Computed values

Formula  Case  Functional  Remark  Result
Al substituting for In, with H added, near the a-Al₂O₃/a-In₃GaZn₂O₈ interface  at a depth of 0.1 Å in amorphous Al₂O₃ from interface 1  r2SCAN  one site in one model; one charge is only metastable; the glass itself may hold the carrier; includes a wider rearrangement of the stack; the same calculation in HSE06 missed its lab check  (+2/+1) charge transition level above the VBM of amorphous In₃GaZn₂O₈ -0.45 eV
N interstitial near the amorphous HfO₂/amorphous In₃GaZn₂O₈ interface  0.6 Å into the amorphous In3GaZn2O8 from interface 2, bonded to 2 O at charge +3, bonded to 2 Hf + 1 In + 1 O at charge -1  TASK  one site in one model; the glass itself may hold the carrier; includes a wider rearrangement of the stack; not converged with the cell's size; the same calculation in HSE06 missed its lab check  (+3/+2) charge transition level above the VBM of amorphous In₃GaZn₂O₈ 1.22 eV; (+2/+1) charge transition level above the VBM of amorphous In₃GaZn₂O₈ 1.22 eV; (+1/0) charge transition level above the VBM of amorphous In₃GaZn₂O₈ 0.39 eV